Computed values

Calculations on Mn on Ga's site next to P on N's site in wurtzite GaN (space group P63mc) (charge +2, spin 1, about C3v symmetry, nucleus: Ga with 4 N at 1.94 to 1.98 Å, 4.82 Å from the atom with the most spin) with HSE06 yield an e²qQ/h for ⁶⁹Ga of 12.8 MHz, a η of 0.00, an atomic spin population (Voronoi partitioning) of 0.001 electrons and a p-orbital spin population in the atom's PAW sphere of 0.001 electrons.

With PBEsol on HSE06 geometries, we obtain for the Hf–Mg complex (HfGa–MgGa) in beta-Ga₂O₃ (space group C2/m) (charge +1, spin 1/2, on the Ga site with 6 O at a mean 2.00 Å and the Ga site with 6 O at a mean 2.00 Å, about C1 symmetry, nucleus: Ga with 4 O at 1.81 to 1.92 Å, 1.92 Å from the atom with the most spin) an e²qQ/h for ⁶⁹Ga of 25.2 MHz and an atomic spin population (Voronoi partitioning) of -0.003 electrons.

Calculations on Ga on Zr's site next to N on O's site in monoclinic ZrO2 (space group P21/c) (charge +1, spin 1/2, on the O site with 3 Zr at a mean 2.09 Å, about C1 symmetry, nucleus: Ga with 4 O at 1.85 to 2.17 Å and 1 N at 1.93 Å, part of the defect, 1.93 Å from the atom with the most spin) with PBEsol on HSE06 geometries (remark: this charge is never the stable one) yield an e²qQ/h for ⁶⁹Ga of -24.1 MHz and an atomic spin population (Voronoi partitioning) of -0.002 electrons.

With r²SCAN on HSE06 geometries, we obtain for the Ca–Ga complex (CaAl–GaAl) in wurtzite AlN (space group P6₃mc) (charge 0, spin 1/2, about C1 symmetry, nucleus: Ga with 4 N at 1.91 to 1.95 Å, part of the defect, 1.95 Å from the atom with the most spin) an e²qQ/h for ⁶⁹Ga of 18.1 MHz and an atomic spin population (Voronoi partitioning) of -0.008 electrons.

With PBEsol on HSE06 geometries, we obtain for the W–Zn complex (WIn–ZnGa) in InGaZnO₄ (space group P2/m) (Ga and Zn ordered in rows, charge +1, spin 1/2, on the In site with 6 O at a mean 2.19 Å, about C1 symmetry, nucleus: Ga with 5 O at 1.86 to 2.12 Å, 3.64 Å from the atom with the most spin) an e²qQ/h for ⁶⁹Ga of 16.5 MHz and an atomic spin population (Voronoi partitioning) of 0.002 electrons.

Calculations on the C–Ga complex (CSi–GaSi) in 4H-SiC (space group P6₃mc) (4H polytype, charge 0, spin 1/2, on the hexagonal site of Si and the quasi-cubic site of Si, about Cs symmetry, nucleus: Ga with 4 C at 1.97 to 2.20 Å, part of the defect, 2.2 Å from the atom with the most spin) with PBEsol on HSE06 geometries yield an e²qQ/h for ⁶⁹Ga of 44.0 MHz and an atomic spin population (Voronoi partitioning) of 0.041 electrons.